Compound; Space group; Functional; Volume per atom [A^3/atom]
Sr2RhAl3; P63/mmc; r²SCAN; 22.0
Zr-Ti-In compound Zr₂Ti₂In₃; Cmmm, #65; r²SCAN; 20.7